Calculated properties

an O vacancy near the interface of amorphous La2O3 on amorphous SiO2, 3.1 Å into the amorphous La2O3 from interface 1, at a site bonded to 4 La / hybrid DFT (HSE06) (remark: one site in one model; shallow levels aren't counted; a charge may be bound only by the small cell; a lower structure may be missing) / preferred charge state for a Fermi level at the valence band top of amorphous La2O3 2 e / stable charge q with the Fermi energy at the amorphous La2O3 conduction-band edge -1 e